DFT-LDA predicts that the As1 Na2 Tl1 (010) surface (space group P2_1/m, No. 11) (slab thickness = 4.5 Å) (remark: doubtful: it includes the strain energy of another functional's geometry) has a surface energy of 0.44 J/m2.
PET-OMat-S (machine-learned potential) gives the Hf4 Mg1 N5 (100) surface (space group I4/m, No. 87) (slab thickness = 10.6 Å) a surface energy of 1.67 J/m2.
HSE06 hybrid DFT gives the Pt3 Zn2 (10-11) surface (space group R-3m, No. 166) (slab thickness = 7.3 Å) (remark: doubtful: it includes the strain energy of another functional's geometry) a surface energy of 1.72 J/m2.
BLYP predicts that the hexagonal triberyllium dinitride (10-10) surface (slab thickness = 9.8 Å) (remark: doubtful: it includes the strain energy of another functional's geometry) has a surface energy of 1.35 J/m2.